Calculated properties

Q: What does optPBE-vdW give for Cd substituting for Bi in BiInS3 (Pnma) (1 in 8) (remark: doubtful: it includes the strain energy of another functional's geometry)?
A: The substitution energy E_sub is 1.2 eV.